{"compound": "LaPd5", "space_group": "P6/mmm", "method": "DFT-PBEsol", "logarithmic mean energy of the phonons that couple [meV]": 8.2, "London penetration depth without defects [nm]": 62, "coherence length without defects [nm]": 251, "spread of the superconducting gap over the Fermi surface [%]": 117, "product of λ and the phonons' mean square energy [meV²]": 73}
{"compound": "SrSeO4", "space_group": "P21/c", "method": "HSE06+D3", "magnetic moment [μB per atom]": 0.00}
{"compound": "Mg3Ga2Se6", "space_group": "R3", "system": "(10-10) surface", "method": "r2SCAN+rVV10", "surface energy [J/m²]": 0.56}
{"compound": "SiSe", "space_group": "Cmc21", "method": "AMSET without the carriers' screening of phonons (r2SCAN's bands fitted to HSE06's, with spin-orbit coupling)", "mobility of holes at 600 K by AMSET [cm²/(V s)]": 17, "peak power factor with holes at 600 K by AMSET [μW/(cm K²)]": 9.3, "Seebeck coefficient with 10¹⁹ holes per cm³ at 600 K by AMSET [μV/K]": 398, "peak figure of merit with holes at 600 K for an assumed lattice": 0.43, "mobility of holes at 600 K by AMSET along the second-best axis [cm²/(V s)]": 8, "rate at which polar phonons scatter holes in the pure crystal at 600 K [per ps]": 143.9}
{"compound": "CdZnSb2", "space_group": "P212121", "method": "DFT-HSE06", "computed least direct gap [eV]": 0.72}
{"compound": "TlGa(SO4)2", "space_group": "P321", "method": "r2SCAN+U", "volume [Å³ per atom]": 14.5}
{"compound": "ZnMnAl4Se8", "space_group": "P-4", "method": "r2SCAN+rVV10", "formation energy [eV per atom]": -0.98}
{"compound": "Ti4V3Mn5 (111) surface", "space_group": "Amm2", "method": "DFT-r2SCAN", "surface energy [J/m²]": 2.42}
{"compound": "BaPd2InSn", "space_group": "P4/nmm", "system": "temperature: 300", "method": "PET-MAD, anharmonic (SCPH), static frequency at 300 K, on a structure that the potential relaxed and DFT didn't", "static frequency of the lowest optical mode at Γ at 300 K by SCPH in a learned potential [cm⁻¹]": 25}
{"compound": "Zr3HgO", "space_group": "Cmcm", "method": "r2SCAN+rVV10", "magnetic moment [μB per atom]": 0.00}
{"compound": "zinc-blende GaP", "space_group": "F-43m", "method": "DFT-r2SCAN", "lattice thermal conductivity along a at 300 K by the Boltzmann equation in r2SCAN [W/(m K)]": 102.09, "lattice thermal conductivity along b at 300 K by the Boltzmann equation in r2SCAN [W/(m K)]": 102.09, "lattice thermal conductivity along c at 300 K by the Boltzmann equation in r2SCAN [W/(m K)]": 102.09, "free path beyond which half of the heat is carried at 300 K by the Boltzmann equation in r2SCAN [nm]": 729.9, "mean lattice thermal conductivity with one isotope of each element at 300 K by the Boltzmann equation in r2SCAN [W/(m K)]": 113.06, "share of the heat-carrying phonons' scattering that is by four-phonon collisions at 300 K by the Boltzmann equation in r2SCAN [%]": 14.8, "measured": "thermal conductivity = 75.2 W/(m K) (cubic, 298 K), thermal conductivity = 0.77 W/(cm K), or 77 W/(m K) (cubic, 300 K)"}
{"compound": "MgGaON", "space_group": "Pca21", "method": "DFT-HSE06", "computed least direct gap [eV]": 3.44}